Computed values

When VWO$_5$ in P4/n is calculated with Boltzmann equation in r2SCAN+U+rVV10 (remark: without scattering by spins), the lattice thermal conductivity along the least conductive direction at 300 K (dispersion-corrected r2SCAN+U) is 2.51 W/m-K, the phonon thermal conductivity anisotropy factor at 300 K (most over least conductive direction, vdW-corrected r2SCAN+U) is 2.62 and the average lattice thermal conductivity at 300 K (dispersion-corrected r2SCAN+U) is 5.22 W/m-K.